Calculated properties

When Bi_Zn in Al2ZnGeN4 [No. 121] (1 out of 5) is calculated with hybrid DFT (HSE06) (remark: doubtful), the total magnetization of the cell is 0.250 Bohr magnetons and the maximum atom-resolved spin moment is 0.025 Bohr magnetons.

When Se substituting for F in LaSF [P-6m2] (1 in 18) is calculated with r2SCAN+rVV10, the total magnetization of the cell is 1 Bohr magnetons and the maximum atom-resolved spin moment is 0.337 Bohr magnetons.